DFT results

r2SCAN+U gives NiMn2V3(PO4)6 (R3) an electron effective mass of 28.00 m_e.
r²SCAN predicts that orthorhombic ScHfNi<sub>2</sub> (Amm2, #38) has a plasma frequency of 3.99 eV, a rms Fermi velocity of 4.17 ×10⁵ m/s, a resistivity times mean free path of 13.3 ×10⁻¹⁶ Ω m², a lowest plasma frequency of 3.51 eV, a highest plasma frequency of 4.29 eV and a resistivity times mean free path along best axis of 11.3 ×10⁻¹⁶ Ω m².
r²SCAN gives tetragonal SrAl<sub>12</sub> (I4/mmm, #139) a width of hyperbolic range of 0.00 eV and a mean interband ε2 from 800 to 2500 nm of 96.
HSE06 predicts that tetragonal NiB<sub>2</sub>O<sub>4</sub> (I-42d, #122) has a theoretical band gap of 3.1 eV.
r²SCAN gives rhombohedral Sc<sub>4</sub>MgIr<sub>2</sub>Ga (R-3m, #166) a reflectance (450 nm) of 39 %, a reflectance (550 nm) of 37 %, a reflectance (633 nm) of 43 % and a reflectance (650 nm) of 45 %.
HSE06 predicts that Ba4ZrRu3O12 (R-3m) has a theoretical least direct gap of 1.37 eV.
r2SCAN+rVV10 predicts that Rb3Na2CuP2 (P63/mmc) has a formation energy of -0.4 eV/atom.
r²SCAN gives the 119Sn Mössbauer spectrum of tetragonal Sc<sub>10</sub>Sn<sub>4</sub>N<sub>3</sub> (I4/mmm, #139) a mean isomer shift against CaSnO3 or SnO2 of 1.67 mm/s.
r2SCAN+U gives MnAl2AsO8 (Cmmm) a states at the Fermi level of 0.26 per eV per atom.
r²SCAN gives In4Ga5Bi (Pmmn) a nearest neighbours (Ga–Ga) of 2.65 Å, a nearest neighbours (In–Ga) of 2.80 Å and a nearest neighbours (In–Bi) of 3.06 Å.
r²SCAN predicts that trigonal Ta<sub>3</sub>VGa<sub>2</sub>C<sub>2</sub> (P3m1, #156) has a states at the Fermi level of 0.38 per eV per atom.
r²SCAN predicts that LaCoZnGa2 (P4/mmm) has a log moment slope with log volume of 2.68 and a hydrostatic bulk modulus of 87.8 GPa.
r2SCAN + spin-orbit coupling predicts that SrThS3 (Pnma) has a valence spin splitting of 0.00 meV, a valence spin splitting coefficient α of 0.00 eV Å, a conduction spin splitting of 0.00 meV and a conduction spin splitting coefficient α of 0.00 eV Å.
r2SCAN+U gives Ca2MnAl2Si3O12(OH) (P21/m) an elastic constant (C46) of 7.0 GPa.
r2SCAN+U shifted to the HSE06 gap predicts that monoclinic Li<sub>2</sub>Ni<sub>2</sub>PdO<sub>6</sub> (C2/m, #12) has a refractive index at 589 nm (at 8° from c) of 2.31, a refractive index at 589 nm (nearly perpendicular to the bc plane) of 2.71 and a refractive index at 589 nm (along b) of 2.83.
r2SCAN+rVV10 gives cubic Ba<sub>12</sub>In<sub>3</sub>O<sub>4</sub> (Im-3, #204) a density of 5.19 g/cm³.
r2SCAN + spin-orbit coupling gives rhombohedral Li<sub>2</sub>MgSnBr<sub>6</sub> (R3, #146) a r2SCAN gap with the coupling of 3.41 eV.
r²SCAN predicts that hexagonal TiNiGa (P-6m2, #187) has a formation energy of -0.5 eV/atom.
r²SCAN predicts that La2PdAl7 (I41md) has a width of hyperbolic range of 0.00 eV and a mean interband ε2 from 800 to 2500 nm of 45.
r2SCAN+rVV10 predicts that CsAgIn2Cl8 (R-3) has a volume of 29 Å³/atom.
r²SCAN predicts that orthorhombic ScRhZn (Cmcm, #63) has a resistivity times mean free path along worst axis of 17.1 ×10⁻¹⁶ Ω m².
r2SCAN+rVV10 gives Ce₂PbRb₃S₆ (C2/m, no. 12) a states at the Fermi level of 0.90 per eV per atom.
r²SCAN gives tetragonal Cr<sub>3</sub>P (I-4, #82) (remark: metallic, and in good metals electrons carry most of the heat) a bulk over shear modulus of 1.17, a longitudinal sound speed of 6.23 km/s, a transverse sound speed of 3.93 km/s, a mean sound speed of 4.33 km/s, a Debye temperature of 549 K and a minimum lattice thermal conductivity of 1.4 W/(m K).
r²SCAN predicts that orthorhombic Ce<sub>4</sub>O<sub>4</sub>S<sub>3</sub> (Pbam, #55) has a mean Bader basin volume (Ce) of 17.3 Å³, a mean Bader basin volume (O) of 13.0 Å³ and a mean Bader basin volume (S) of 26.2 Å³.